Calculated properties

Ge2O3(SO4) (space group Pmn21); r²SCAN + SOC; magnitude of the valence-band spin splitting 2 meV; CB spin splitting 0.00 meV